Calculated properties

With SevenNet-l3i5 (machine-learned potential), we obtain for B2SbAs (space group P-4m2) a ΔH_mix relative to BAs (F4̄3m) and BSb (F4̄3m) of 34.84 meV atom⁻¹.

With HSE03, we obtain for B₄SbAs₃ (space group P4̄3m) (remark: doubtful: it includes the strain energy of another functional's geometry) a ΔH_mix relative to BAs (F4̄3m) and BSb (F4̄3m) of 52.63 meV atom⁻¹.